DFT results

bare Ru(0001) surface, reaction Ru(dmpd)2 → C14H21Ru* + H* (by C-H scission; Ru(dmpd)2 = bis(2,4-dimethylpentadienyl)ruthenium) at a full inhibitor layer of aniline (bound by aniline → C6H6N* + ½ H2; 1.9 per nm²), less one molecule per cell,, slab cell with a surface area of 1.57 nm² by r2SCAN+rVV10 => C–H distance between the reacting atoms in the transition state 1.40 Å, H–Ru distance between the reacting atoms in the transition state 1.81 Å, C–Ru distance between the reacting atoms in the transition state 2.14 Å